DFT results

## Nb₄SiC₂ (space group Cmcm)
r2SCAN results
mass per unit volume: 7.37 g/cm^3
formation energy ΔE_cp relative to the most competing phases: 53 meV per atom
cohesive energy: 7.18 eV atom⁻¹
D(E_F): 0.36 per eV per atom

## tetragonal Nb₅Ge₃
r2SCAN results
mass per unit volume: 8.50 g/cm^3
formation energy ΔE_cp relative to the most competing phases: 13 meV per atom
cohesive energy: 6.02 eV atom⁻¹
D(E_F): 0.45 per eV per atom
expt.: density 8.55 g/cm³ (W5Si3 type, X-ray density)